transition-state theory on RPBE with PBEsol's prefactor predicts that a single Mn adatom on Rh(111) with both in-plane lattice constants reduced by 1.5% (remark: not checked against measurements; only a scale, as the barrier is under 3 kT) has a hopping rate per path in the easiest direction at 250 °C of 2.1e+11 s⁻¹ and a hopping rate per path in the easiest direction at 400 °C of 3.5e+11 s⁻¹.
ωB97X-D3(BJ) predicts that gaseous IrH(Me-amd)(OH)(CO)2 (Me-amd: N,N'-dimethylacetamidinate) has a molecular dipole moment of 1.95 D.
HSE06 gives P21/c Hf₀.₅Zr₀.₅O₂ with 12.5% of the cations replaced by Pr, charge-balanced by O vacancies at 3.12% site concentration (cell and ions relaxed to zero stress, single Hf₁₄Zr₁₄Pr₄O₆₂ SQS cell) (remark: not checked against measurements) a mean optical dielectric constant of 4.30.
optB86b-vdW on r²SCAN geometries gives a cadmium dopant on a carbon site (CdC) in W₂C (P3̄1m, trigonal) (lowest-energy inequivalent site, rich limits bounded by the elemental phases or spontaneous vacancy formation, competing compounds not considered) (remark: not checked against measurements) a heat of solution of bulk cadmium at the W-rich limit of 6.79 eV and a heat of solution of bulk cadmium at the C-rich limit of 6.95 eV.
r²SCAN+rVV10//rev-vdW-DF2 gives the reaction SiHCl3* → SiHCl2* + Cl* on Co/Si-terminated CoSi(100) precovered with 1.9 (Cp) per nm² (1.56 nm² cell) (remark: the same calculation in rev-vdW-DF2 missed its lab check on clean surfaces' barriers; DFT didn't follow the whole path; the slab's lower magnetic state isn't used; it binds differently on the clean surface; the clean surface's cell may differ in width) a transition-state destabilization relative to the clean surface, both energies referenced to the gas (positive = less stable) of 0.80 eV.
HSE06 on r²SCAN+rVV10 geometries predicts that Cr impurity replacing Hf at the 180° DW on (010) in the polar o-phase (Pca2_1) of Hf₀.₅Zr₀.₅O₂ (opposite sign of tetragonal distortion in the two domains, no polar-layer offset, local Pbca structure, cations layered along [001], defect of charge -1 at fractional coordinates (0, 0, 0) of the paraelectric parent, wall area 53 Å² per defect, oxygen crosses the cation plane as the wall moves) (remark: not checked against measurements) has a domain-wall propagation barrier in the absence of the defect, at equal wall area of 0.849 eV.
PBEsol on HSE06 geometries gives a nitrogen dopant on an oxygen site neighboring a tungsten dopant on a hafnium site (NO–WHf) in ordered Hf₀.₅Zr₀.₅O₂ (Pc, monoclinic) (polar orthorhombic phase, Hf and Zr in alternate (001) planes, charge -1, spin 1, on the O site with 2 Hf and 2 Zr at a mean 2.19 Å, about C1 symmetry, nucleus: W with 1 N at 2.05 Å and 6 O at 2.06 to 2.30 Å, part of the defect and with the most spin) (remark: transition-metal guests' couplings missed their lab check; much of the isotropic part may be the PAW potential's error; the PAW potential made test molecules' isotropic parts too large; the orbital term is left out, and may be large; the isotropic part lacks core polarization) an isotropic hyperfine parameter a for ¹⁸³W of -108 MHz.
r²SCAN+rVV10//rev-vdW-DF2 predicts that CH2CH2NH2 adsorbed on Co/Si-terminated CoSi2(110) (remark: the same calculation in rev-vdW-DF2 missed its lab check) has a formation energy referenced to gas-phase CH₄, NH₃ and H₂ of 0.60 eV.
PBEsol on HSE06 geometries gives a gold dopant on a germanium site (AuGe) in rutile GeO₂ (charge -1, spin 1, about D2h symmetry, nucleus: Ge with 6 O at 1.82 to 1.94 Å, 2.92 Å from the atom with the most spin, mean of 2 alike) (remark: the isotropic part lacks core polarization) an isotropic ⁷³Ge hyperfine constant of 3.64 MHz and an anisotropic ⁷³Ge hyperfine coupling constant b (A∥ = a + 2b) of -0.14 MHz.
PBEsol on HSE06 geometries gives interstitial H (charge +1; 8.2 Å into the Si0.75Ge0.25 from the interface; nearest its centre are H at 0.0 Å, Si at 1.6 Å and Si at 1.6 Å) in a stack of pseudomorphic Si on Si0.75Ge0.25(001) (remark: atoms' shifts narrowly missed their lab check; one small model of the interface) a defect-induced initial-state Ge 2p core-level shift for one atom 4.0 Å from the defect center of 0.26 eV, a defect-induced initial-state Si 2p core-level shift for one atom 4.1 Å from the defect center of 0.25 eV and a defect-induced initial-state Ge 2p core-level shift for one atom 4.1 Å from the defect center of 0.25 eV.
r2SCAN gives an interstitial bromine atom (Brᵢ) in AlIr (Pm3̄m, cubic) (most favorable position, Br surrounded by 2 Al and 4 Ir atoms) (remark: the real crystal is probably full of vacancies, unlike this ideal one) a minimum Br-Al distance of 2.16 Å, a minimum Br-Ir distance of 2.30 Å and a distance from Br to the nearest ideal Al lattice site of 1.59 Å.
harmonic transition-state theory on RPBE//rev-vdW-DF2 gives the reaction SiH2I2* → SiHI2* + H* on Si-terminated MnP-type RhSi(011) (axes b < a < c) precovered with 12.6 Si per nm² (1.58 nm² cell) (remark: the search may have missed a lower arrangement of the layer) a common logarithm of the rate constant of the back reaction in s⁻¹ per site, at 300 °C and unit coverages of 1.9 and a log10 γ at 300 °C, γ = reaction probability per gas-surface collision of -11.0.
TASK gives a (V_O + 2H) defect near the interface of orthorhombic Hf₀.₅Zr₀.₅O₂(100) on an amorphous SiO₂ layer (d = 3.0 Å from interface 1, in the o-Hf₀.₅Zr₀.₅O₂ region) (remark: one site in one model; a metastable level in HSE06; the passivant doesn't stay bonded at the defect; a nearby site is lower; a lower state of another sort isn't counted; its depth differs with its charge; the same calculation in HSE06 missed its lab check) an ε(+4/+3) − E_VBM (orthorhombic Hf₀.₅Zr₀.₅O₂) of 3.05 eV.
r2SCAN gives an O atom (bonded to 1 Ga and 3 Zn; 3.80 Å from the defect) at an O vacancy (charge +2; the missing O was bonded to 2 In and 2 Zn; nearest metals Zn at 2.1 Å, In at 2.2 Å, In at 2.3 Å, Zn at 2.4 Å and Zn at 3.2 Å) in amorphous mixed oxide of indium, gallium and zinc in the atomic proportions 5:1:6 (remark: such values missed their lab check; a learned potential made the glass) an electric quadrupole coupling constant C_Q of the O-17 nucleus of -3.37 MHz and a quadrupolar asymmetry of 0.77.
PBEsol ΔSCF on r²SCAN+rVV10 geometries predicts that a surface Zr atom (bonded to 6 O, and to N of the adsorbate; 1.5 Å below the adsorbate-free surface's top heavy atom) beside the adsorbed product of the step O-Hf(NMe2)3* + H2O → O-Hf(NMe2)2(OH)* + HNMe2 (earlier: Hf(NMe2)4 binds at O-H and loses NMe2 as HNMe2) on ZrO₂(1̄11) (monoclinic, hydroxylated, bridging OH at 4.5 nm⁻²) (surface coverage 0.75 nm⁻²) (remark: its lab check passed, but had no case like this; the product may have lower forms; less sure for a transition metal in a compound) has a Zr 3d5/2 binding energy shift relative to the substrate peak of -0.08 eV.
LC-ωPBE-D3(BJ)/SMD//B3LYP-D4 predicts that the hydrolytic breaking of the Si-Si bond by aqueous acid (H₃O⁺) in silicon modeled as the cluster SiH(OH)₂-SiH₃ (3 additional explicit water molecules, 1 M etchant, direct pathway without adduct formation) (remark: this method missed its lab check; the change with temperature is unreliable; probably too high, as the hydronium must stay beside the bond) has a common logarithm of the transition-state theory (TST) rate per bond per second in 1 molar etchant at 80 °C of -12.2 and a common logarithm of the transition-state theory (TST) rate per bond per second in 1 molar etchant at 160 °C of -9.4.
r²SCAN with a full core hole gives an O atom (neighbours Zn at 1.91 Å (which has 4 O), In at 2.09 Å (5 O), In at 2.16 Å (6 O), Ga at 2.31 Å (4 O); 2.34 Å from the defect) at an O vacancy (charge 0; the missing O was bonded to 1 In, 1 Ga and 2 Zn; nearest metals In at 1.5 Å, Ga at 1.8 Å, Zn at 1.8 Å, Zn at 2.8 Å and Ga at 3.7 Å) in amorphous mixed oxide of indium, gallium and zinc in the atomic proportions 2:1:1 (broadening of 1 eV, energy axis shifted so the ZnO peak matches experiment) (remark: such values missed their lab check; a learned potential made the glass) a rising-edge energy at 0.25 Mb in the O K-edge absorption spectrum of 531.48 eV, a spectral centroid E_c of the oxygen K-edge absorption in the range 528 to 548 eV of 538.47 eV, an O K-edge XANES peak energy (peak 1 of 3) of 533.6 eV, a photon energy of O K-edge absorption peak 2 of 3 of 535.4 eV and an O K-edge XAS peak energy E_peak (3rd of 3) of 539.9 eV.
r²SCAN+rVV10 predicts that the reaction O-H* + Hf(NEtMe)4 → O-Hf(NEtMe)3* + HNEtMe (first ligand exchange) on amorphous Ta2O5 with 4.7 OH per nm² (1.27 nm² cell) (remark: one patch of a glass that a learned potential made) has a length of the newly formed Hf–O bond in the product of 2.12 Å.
DD-RSH-CAM gives Li on Al's site in GaAl3P4 (P-43m) (an ordered alloy) a max. stable charge state q of 4 e and a lowest stable charge state q of -2 e.
harmonic transition-state theory on r²SCAN+rVV10//rev-vdW-DF2 predicts that the reaction Cu(P(CH3)3)(Cp)* → Cu(P(CH3)3)* + (Cp)* on Al/Cu-terminated θ-CuAl2(101) (remark: the same calculation in rev-vdW-DF2 missed its lab check on barriers; the saddle has no imaginary mode on a rigid slab) has a common logarithm of the rate constant of the back reaction in s⁻¹ per site, at 300 °C and unit coverages of 2.1 and a log10 γ at 300 °C, γ = reaction probability per gas-surface collision of 0.0.
HISS + transition-state theory with r²SCAN prefactors gives hydrogen interstitial (H_i) in a-In-Sn-Zn-O with In:Sn:Zn = 1:1:1 (site-averaged) (remark: a learned potential made the glass; not checked against measurements; leaves out hops that are too fast for the theory, which lowers the mean) a log10 proton hopping rate [s⁻¹], lowest-E_a jump to a neighboring O, charge +1, 100 °C of 3.3, a log10 proton hopping rate [s⁻¹], lowest-E_a jump to a neighboring O, charge +1, 250 °C of 6.1 and a log10 proton hopping rate [s⁻¹], lowest-E_a jump to a neighboring O, charge +1, 400 °C of 7.7.
r2SCAN predicts that interstitial N at the coincidence interface of Si-terminated CoSi2(111) with bcc Ta(110) (one solute per 1.22 nm² of interface, lattice-matched at 5:8 surface cells with a 24.7° twist, mismatch strain of 0.5% and -1.5% taken up by Ta) (remark: not checked against measurements; an idealized interface, with no sites tried inside the Ta; the conductor would break within itself first) has a free-surface segregation energy from its most stable form, which pushes one Co off its site into an interstice, in bulk CoSi2 (negative if bound) (solute on the CoSi2 fracture surface) of -1.48 eV.
TASK gives interstitial H near the interface of Si3N4 on the polar faces of GaN (2.7 Å into the amorphous Si3N4 from interface 1, the Ga face, (0001), of GaN against Si3N4, bonded to 1 N at charge +2, bonded to 1 Si at charge -1) (remark: one site in one model; one charge is only metastable; the defect moves or rebonds away from this site; the same calculation in HSE06 missed its lab check) a thermodynamic charge transition level ε(+2/+1) referenced to the GaN valence band maximum of -0.81 eV.
r2SCAN gives Sn at the Rh(111)‖3C-SiC(111) coincidence interface, SiC being Si-terminated (interfacial solute density of one atom per 0.75 nm², 4:3 surface cells in coincidence at 30°, SiC side strained by 0.7% and 0.7%) (remark: this method missed its lab check; an idealized interface, with no sites tried inside the SiC; the conductor would break within itself first; includes a transfer of charge that parted faces wouldn't have) a change in Griffith work of interfacial separation per solute atom (Rice-Wang, negative if embrittling), solute on the SiC fracture surface of -0.54 eV and a segregation-induced change in W_sep per unit area (solute staying on the SiC fracture surface) of -0.12 J m⁻².
HSE06 on r²SCAN geometries gives the P6₃mc phase of InN with 2.78% of its indium atoms replaced by carbon (8.9×10²⁰ cm⁻³) (supercell with periodic neutral dopants, lattice constants from r2SCAN for the undoped host, m site, no spin-orbit) (remark: not checked against measurements) an E_F − E_C (undoped host with the same number of electrons in jellium) of 1.596 eV.
r²SCAN+rVV10 with HSE06 band edges predicts that interstitial Pd in Bi3SbTe6 (R-3m) (an ordered alloy, in the growth that favours it most, with chemical potentials relative to the elements of -0.87 eV for Pd) (remark: a lower state may be missing; not checked against measurements) has an energy of formation for net charge 0 with the electron chemical potential at the VBM of 1.11 eV and a formation energy ΔE_f with the Fermi level at the center of the bandgap of 1.11 eV.
rev-vdW-DF2 gives the elementary step CH₃CH(CH₃)OH* → CH₃CH(CH₃)O* + H* on I-covered Mo(110) with 5.3 preadsorbed I atoms per nm² (A = 1.12 nm²) (remark: this method missed its lab check on clean surfaces' barriers) a reaction barrier measured from the adsorbed reactant of 0.46 eV and a transition-state destabilization relative to the clean surface, both energies referenced to the gas (positive = less stable) of 0.49 eV.
r²SCAN+rVV10//rev-vdW-DF2 predicts that H* on Si-terminated NbSi₂(101̄2) with F preadsorbed at a coverage of 13.7 nm⁻² (A = 1.53 nm²) (remark: the same calculation in rev-vdW-DF2 missed its lab check on clean surfaces; the surface itself rearranges; may include a further rebuilding of the surface) has a formation energy with H₂(g) as the reference state of -0.39 eV and a ΔΔE_ads vs. clean surface (positive = weaker binding) of 0.16 eV.
PBE0-D3(BJ)/SMD//B3LYP-D4 with no outer waters and a literature proton hydration energy gives the aqueous equilibrium [Sc(C2H5O7P2)(H2O)4] ⇌ [Sc(C2H5O7P2)(OH)(H2O)3]⁻ + H⁺ (ligand, in any protonation state: 1-hydroxyethane-1,1-diphosphonate) (remark: the same calculation in ωB97M-V/SMD missed its lab check; the method's mean absolute error on like measurements is 4.1 log units) a −log₁₀ K_a (T = 25 °C) of 5.0.
HISS gives an As dangling bond (backed by three Ga) with added OH near the interface of HfO2 on GaAs(110) (1.1 Å into the GaAs from interface 2, the lower (110) face of GaAs against HfO2) (remark: one site in one model; shallow levels aren't counted; a lower structure may be missing; the passivant doesn't stay bonded at the defect; the defect moves or rebonds away from this site; its depth differs with its charge) a charge state with minimum formation energy at the GaAs VBM of -1 e and an equilibrium charge state with E_F at the conduction band edge of GaAs of -2 e.
PBEsol gives In₂SSe₂ monolayer, α-In₂Se₃ structure, sulfur-indium-selenium-indium-selenium from the bottom (the polar form is the one with its fourfold metal below, in a form with sixfold metals and the middle anion off-centre, on its own relaxed lattice) (remark: not checked against measurements) a ΔE_tot w.r.t. the polar polymorph of -62.64 meV per 5-atom cell.
r2SCAN gives a (110)-oriented surface of RuO₂ (P4₂/mnm, tetragonal) (tetragonal rutile structure, 15.8 Å slab cleaved where the atomic layers lie 0.70 Å apart, both surfaces ending in O, optimized (1×1) geometry, O site 2.39 Å inward from the outermost surface atom) an atomic displacement along the outward surface normal from the bulk-truncated position of 0.01 Å, an in-plane shift Δr_∥ from the bulk lattice site of 0.00 Å, a q_Bader of -0.94 e and a minimum O-Ru distance of 1.926 Å.